First-principles data

1. amorphous Al2O3 with 7.2 OH per nm², inhibitor layer of benzotriazole (bound by benzotriazole + OH* → C6H4N3* + H2O), 1.11 nm² cell, 0.9 molecules per nm²: r2SCAN+rVV10 (remark: one patch of a glass that a learned potential made; the slab has a lower form) average N-Al bond length to the surface 1.99 Å, mean Q_Bader of a molecule's largest adsorbed fragment -0.88 e, change in the cell's dipole moment from the uninhibited surface (positive if its positive end points outward) 0.23 e Å